Computed values

With revPBE, we obtain for antiperovskite Fe3GaN (spin-unpolarized) (remark: doubtful: the average over energy may be far from the value at the Fermi level itself, and can even change the other way) a N(E) within ~0.4 eV of E_F of 1.191 states/eV per atom.
Calculations on CoHfNiSi2 (Cccm) with PBE yield a N(E) within ~0.4 eV of E_F of 0.585 states/eV per atom.
Calculations on MnPtGe (P63/mmc) (spins ferromagnetic) with LDA yield a N(E) within ~0.4 eV of E_F of 0.668 states/eV per atom, a spin polarization near E_F of -21.35 % and a maximum spin magnetic moment on a single atom of 3.330 μB.
Calculations on Mo2NbSe8W (P-6m2) (under uniaxial strain of -0.75% in the [1-100] direction) with LDA yield a N(E) within ~0.4 eV of E_F of 0.234 states/eV per atom.
With r2SCAN, we obtain for Zr2WVO8 (Cmmm) (-0.5% biaxial strain in the (001) plane) a N(E) within ~0.4 eV of E_F of 0.302 states/eV per atom, a spin polarization near E_F of 70.65 %, a maximum spin magnetic moment on a single atom of 1.925 μB, an E(ε) − E(0) of 0.675 meV per atom and an avg. in-plane stress (+ = tension) of -1.741 GPa.
With r2SCAN+rVV10, we obtain for BiO2 (P42/mnm) (started as rutile) a N(E) within ~0.4 eV of E_F of 0.342 states/eV per atom and an energy difference ΔE with respect to the fluorite structure of -56.30 meV per atom.
Calculations on δ-MoN (P63mc) (sheared by +4.5% between the [0001] and [1-100] axes) with PBEsol (remark: doubtful: the cells may differ in a second way, such as a distortion that only some of them made, so their differences needn't come from the stated change) yield a N(E) within ~0.4 eV of E_F of 0.415 states/eV per atom, an E(ε) − E(0) of 19.17 meV per atom and a shear stress of 13.32 GPa.
With PBE, we obtain for MoSe8TaW2 (P-6m2) a N(E) within ~0.4 eV of E_F of 0.200 states/eV per atom.
Calculations on Pb2Se3Sn (Pmmm) with SCAN yield a N(E) within ~0.4 eV of E_F of 0.340 states/eV per atom.
Calculations on MnTe (R-3m) with PW91 (remark: doubtful) yield a N(E) within ~0.4 eV of E_F of 0.247 states/eV per atom.
With PW91, we obtain for Al8C3Sn3 (C2/m) (remark: doubtful: the k-mesh, or the interpolation on it, may be too coarse) a N(E) within ~0.4 eV of E_F of 0.252 states/eV per atom.
With vdW-DF-cx, we obtain for C2GePb3 (Cm) a N(E) within ~0.4 eV of E_F of 0.287 states/eV per atom.
With PBE, we obtain for Sn7Si5 (P3m1) a N(E) within ~0.4 eV of E_F of 0.134 states/eV per atom.
With LDA, we obtain for CaNi4O8 (R-3m) ((0001)-plane biaxial strain: -3.6%) (remark: doubtful) a N(E) within ~0.4 eV of E_F of 0.533 states/eV per atom and a spin polarization near E_F of 41.06 %.
With rev-vdW-DF2, we obtain for S4SnW (Imma) (under uniaxial strain of +0.5% in the [010] direction) a N(E) within ~0.4 eV of E_F of 0.396 states/eV per atom.
With PW91, we obtain for La3N3O4Ta2 (I-4m2) (under uniaxial strain of -2.25% in the [110] direction) a N(E) within ~0.4 eV of E_F of 0.259 states/eV per atom.